cubic iridium in Fm-3m, randomly distributed substitutional Pd on Ir sites, 12.0 defects per 100 lattice sites | r2SCAN on PBEsol geometries | approximate Ir share of the projected DOS at the Fermi level: 89 % | approximate Pd share of the projected DOS at the Fermi level: 11 %
hydrogen-terminated silicon (111) with one hydrogen atom on every surface atom, gain peak (mostly the Si-H stretch of SiH bonded to three Si; the higher in wavenumber of 2 such) in the infrared difference spectrum (after less before, reacting groups only, field normal to the surface, 20 cm-1 line width) of the step Si-H* + SiMe3(NMe2) → Si-SiMe3* + HNMe2, simulation cell of 1.2 nm² | r2SCAN+rVV10 (remark: not checked against measurements; the product may have lower forms) | increase in infrared intensity per cell (equivalent single line of the same height): 27 km/mol